Task: estimate the r²SCAN result for MnNiIr₂ (I4̄m2) (remark: metallic, and in good metals electrons carry most of the heat).
Answer: bulk-to-shear modulus ratio 2.07, longitudinal sound velocity 5.13 km/s, sound velocity vT (shear mode) 2.78 km/s, average acoustic velocity 3.11 km/s, Debye characteristic temperature 393 K and minimum lattice contribution to the thermal conductivity 1.1 W m-1 K-1

Q: What does r²SCAN+rVV10 give for Pt3P2S8 (P-3m1)?
A: The bulk-to-shear modulus ratio is 1.81, the longitudinal sound velocity is 2.52 km/s, the sound velocity vT (shear mode) is 1.42 km/s, the average acoustic velocity is 1.58 km/s, the Debye characteristic temperature is 164 K and the minimum lattice contribution to the thermal conductivity is 0.36 W m-1 K-1.

Q: What does r²SCAN give for ordered Mg₀.₅Zn₀.₅Pd₃ (P4/mmm) (remark: metallic, and in good metals electrons carry most of the heat)?
A: The bulk-to-shear modulus ratio is 4.05, the longitudinal sound velocity is 4.51 km/s, the sound velocity vT (shear mode) is 1.95 km/s, the average acoustic velocity is 2.20 km/s, the Debye characteristic temperature is 266 K and the minimum lattice contribution to the thermal conductivity is 0.77 W m-1 K-1.

Task: estimate the r²SCAN result for Zr2Pd2Zn3 (C2/m) (remark: metallic, and in good metals electrons carry most of the heat).
Answer: bulk-to-shear modulus ratio 2.61, longitudinal sound velocity 4.94 km/s, sound velocity vT (shear mode) 2.49 km/s, average acoustic velocity 2.79 km/s, Debye characteristic temperature 325 K and minimum lattice contribution to the thermal conductivity 0.84 W m-1 K-1

Q: What does r²SCAN give for SrLaCuSbO₆ (Pc)?
A: The bulk-to-shear modulus ratio is 2.18, the longitudinal sound velocity is 5.51 km/s, the sound velocity vT (shear mode) is 2.94 km/s, the average acoustic velocity is 3.28 km/s, the Debye characteristic temperature is 417 K and the minimum lattice contribution to the thermal conductivity is 1.2 W m-1 K-1.

Task: estimate the r²SCAN+rVV10 result for Cs₂LiLuSb₂ (Ibam).
Answer: bulk-to-shear modulus ratio 2.12, longitudinal sound velocity 2.57 km/s, sound velocity vT (shear mode) 1.38 km/s, average acoustic velocity 1.54 km/s, Debye characteristic temperature 137 K and minimum lattice contribution to the thermal conductivity 0.26 W m-1 K-1

Q: What does r²SCAN give for BaAgGa₂Ge (Imm2) (remark: metallic, and in good metals electrons carry most of the heat)?
A: The bulk-to-shear modulus ratio is 1.87, the longitudinal sound velocity is 3.81 km/s, the sound velocity vT (shear mode) is 2.13 km/s, the average acoustic velocity is 2.37 km/s, the Debye characteristic temperature is 249 K and the minimum lattice contribution to the thermal conductivity is 0.56 W m-1 K-1.

Q: What does r²SCAN+U give for CoRuAsO₆ (P3̄1c)?
A: The bulk-to-shear modulus ratio is 2.01, the longitudinal sound velocity is 6.66 km/s, the sound velocity vT (shear mode) is 3.64 km/s, the average acoustic velocity is 4.06 km/s, the Debye characteristic temperature is 555 K and the minimum lattice contribution to the thermal conductivity is 1.6 W m-1 K-1.

Task: estimate the r²SCAN result for Cs₂SrPuO₆ (Fm3̄m).
Answer: bulk-to-shear modulus ratio 1.95, longitudinal sound velocity 4.22 km/s, sound velocity vT (shear mode) 2.33 km/s, average acoustic velocity 2.60 km/s, Debye characteristic temperature 293 K and minimum lattice contribution to the thermal conductivity 0.71 W m-1 K-1

Task: estimate the r²SCAN result for B2 LuMg (Pm-3m) (remark: metallic, and in good metals electrons carry most of the heat).
Answer: bulk-to-shear modulus ratio 1.60, longitudinal sound velocity 3.69 km/s, sound velocity vT (shear mode) 2.15 km/s, average acoustic velocity 2.39 km/s, Debye characteristic temperature 241 K and minimum lattice contribution to the thermal conductivity 0.51 W m-1 K-1

Task: estimate the r²SCAN+U result for NiAuO₂ (P6₃/mmc) (remark: metallic, and in good metals electrons carry most of the heat).
Answer: bulk-to-shear modulus ratio 3.44, longitudinal sound velocity 4.78 km/s, sound velocity vT (shear mode) 2.19 km/s, average acoustic velocity 2.47 km/s, Debye characteristic temperature 325 K and minimum lattice contribution to the thermal conductivity 1.0 W m-1 K-1

Q: What does r²SCAN give for Ba₂Ni₂Sn₂N (C2/m) (remark: metallic, and in good metals electrons carry most of the heat)?
A: The bulk-to-shear modulus ratio is 2.11, the longitudinal sound velocity is 3.52 km/s, the sound velocity vT (shear mode) is 1.90 km/s, the average acoustic velocity is 2.12 km/s, the Debye characteristic temperature is 217 K and the minimum lattice contribution to the thermal conductivity is 0.48 W m-1 K-1.

Task: estimate the r²SCAN result for Mn₂FeGa (Fm3̄m) (remark: metallic, and in good metals electrons carry most of the heat).
Answer: bulk-to-shear modulus ratio 1.83, longitudinal sound velocity 5.06 km/s, sound velocity vT (shear mode) 2.85 km/s, average acoustic velocity 3.17 km/s, Debye characteristic temperature 399 K and minimum lattice contribution to the thermal conductivity 1.1 W m-1 K-1

Q: What does r²SCAN+rVV10 give for YInTe2 (C2/m)?
A: The bulk-to-shear modulus ratio is 2.04, the longitudinal sound velocity is 2.88 km/s, the sound velocity vT (shear mode) is 1.56 km/s, the average acoustic velocity is 1.75 km/s, the Debye characteristic temperature is 160 K and the minimum lattice contribution to the thermal conductivity is 0.32 W m-1 K-1.

Task: estimate the r²SCAN result for La2RhPdP2O2 (P-4m2) (remark: metallic, and in good metals electrons carry most of the heat).
Answer: bulk-to-shear modulus ratio 2.34, longitudinal sound velocity 4.83 km/s, sound velocity vT (shear mode) 2.52 km/s, average acoustic velocity 2.82 km/s, Debye characteristic temperature 321 K and minimum lattice contribution to the thermal conductivity 0.81 W m-1 K-1

Q: What does r²SCAN+rVV10 give for C4H10BaN8O6 (P-1)?
A: The bulk-to-shear modulus ratio is 2.57, the longitudinal sound velocity is 4.03 km/s, the sound velocity vT (shear mode) is 2.04 km/s, the average acoustic velocity is 2.29 km/s, the Debye characteristic temperature is 318 K and the minimum lattice contribution to the thermal conductivity is 0.99 W m-1 K-1.

Q: What does r²SCAN give for Fe₂VGe (Fm3̄m) (remark: metallic, and in good metals electrons carry most of the heat)?
A: The bulk-to-shear modulus ratio is 1.75, the longitudinal sound velocity is 6.24 km/s, the sound velocity vT (shear mode) is 3.56 km/s, the average acoustic velocity is 3.95 km/s, the Debye characteristic temperature is 516 K and the minimum lattice contribution to the thermal conductivity is 1.4 W m-1 K-1.

Q: What does r²SCAN give for 6H-LiBa₃Ir₂O₉?
A: The bulk-to-shear modulus ratio is 2.23, the longitudinal sound velocity is 4.34 km/s, the sound velocity vT (shear mode) is 2.30 km/s, the average acoustic velocity is 2.57 km/s, the Debye characteristic temperature is 318 K and the minimum lattice contribution to the thermal conductivity is 0.86 W m-1 K-1.

Q: What does r²SCAN give for CaTiPt₂Ga₂ (P3̄m1) (remark: metallic, and in good metals electrons carry most of the heat)?
A: The bulk-to-shear modulus ratio is 2.59, the longitudinal sound velocity is 4.03 km/s, the sound velocity vT (shear mode) is 2.03 km/s, the average acoustic velocity is 2.28 km/s, the Debye characteristic temperature is 257 K and the minimum lattice contribution to the thermal conductivity is 0.64 W m-1 K-1.

Task: estimate the r²SCAN result for Ir₂CuZn (C2/m) (remark: metallic, and in good metals electrons carry most of the heat).
Answer: bulk-to-shear modulus ratio 2.75, longitudinal sound velocity 4.82 km/s, sound velocity vT (shear mode) 2.38 km/s, average acoustic velocity 2.68 km/s, Debye characteristic temperature 335 K and minimum lattice contribution to the thermal conductivity 0.94 W m-1 K-1

Task: estimate the r²SCAN result for Sr₂AlGe₃ (Pnma) (remark: metallic, and in good metals electrons carry most of the heat).
Answer: bulk-to-shear modulus ratio 1.52, longitudinal sound velocity 4.48 km/s, sound velocity vT (shear mode) 2.66 km/s, average acoustic velocity 2.94 km/s, Debye characteristic temperature 297 K and minimum lattice contribution to the thermal conductivity 0.63 W m-1 K-1

Task: estimate the r²SCAN result for Ba₂Ag₄Sn₃Sb (P4̄m2) (remark: metallic, and in good metals electrons carry most of the heat).
Answer: bulk-to-shear modulus ratio 3.25, longitudinal sound velocity 3.25 km/s, sound velocity vT (shear mode) 1.52 km/s, average acoustic velocity 1.71 km/s, Debye characteristic temperature 169 K and minimum lattice contribution to the thermal conductivity 0.39 W m-1 K-1

Q: What does r²SCAN give for TmAsSe (Pnma) (remark: metallic, and in good metals electrons carry most of the heat)?
A: The bulk-to-shear modulus ratio is 1.50, the longitudinal sound velocity is 4.37 km/s, the sound velocity vT (shear mode) is 2.59 km/s, the average acoustic velocity is 2.87 km/s, the Debye characteristic temperature is 307 K and the minimum lattice contribution to the thermal conductivity is 0.69 W m-1 K-1.

Q: What does r²SCAN give for CrAsSe (Pca2₁)?
A: The bulk-to-shear modulus ratio is 1.48, the longitudinal sound velocity is 5.35 km/s, the sound velocity vT (shear mode) is 3.19 km/s, the average acoustic velocity is 3.53 km/s, the Debye characteristic temperature is 393 K and the minimum lattice contribution to the thermal conductivity is 0.91 W m-1 K-1.